Computed values

* FePd6Ga (P4/mmm, No. 123): r2SCAN spontaneous magnetization 0.48 T, spin polarisation at the Fermi level -25 %
* Na3HoSi2O7 (P63/m): HSE06 (remark: 4f levels left out) calculated minimum direct energy gap 5.75 eV
* CePd2Ga3 (P6/mmm): r2SCAN electric field gradient (EFG) Vzz at palladium nuclei -2.30 ×10²¹ V/m², quadrupole asymmetry parameter for palladium 0.15, abs(CQ) for Pd 36.8 MHz, Pd NQR frequency ν_NQR (highest line) 11.0 MHz, electric field gradient (EFG) Vzz at gallium nuclei -6.35 ×10²¹ V/m², quadrupole asymmetry parameter for gallium 0.25
* SrPu(BO3)2 (R-3, No. 148): HSE06 calculated minimum direct energy gap 3.12 eV
* Sr2YAgSe4 (P2/m): r²SCAN+rVV10 elastic constant C11 96.1 GPa, elastic constant C12 33.5 GPa, elastic constant C13 40.9 GPa, elastic constant C22 98.4 GPa, elastic constant C23 39.7 GPa, elastic constant C33 83.2 GPa
* NdTeO3Br (P4/nmm, No. 129): r²SCAN+rVV10 Br 4p orbital occupancy per atom 5.4, centre of gravity of the occupied Br 4p states with respect to the top of the valence band -2.22 eV, O 2p orbital occupancy per atom 4.9, centre of gravity of the occupied O 2p states with respect to the top of the valence band -3.19 eV
* LiAgF4 (C2/c): r2SCAN Ag 4d orbital occupancy per atom 8.9, centre of gravity of the occupied Ag 4d states with respect to the top of the valence band -3.00 eV, F 2p orbital occupancy per atom 5.6, centre of gravity of the occupied F 2p states with respect to the top of the valence band -2.19 eV
* TaNbMn2 (P4/mmm, No. 123): r2SCAN interband ε2 at 0.5 eV 1.5, interband ε2 at 0.75 eV 1.6, interband ε2 at 1 eV 9.5, interband ε2 at 1.25 eV 22, interband ε2 at 1.5 eV 33, interband ε2 at 2 eV 39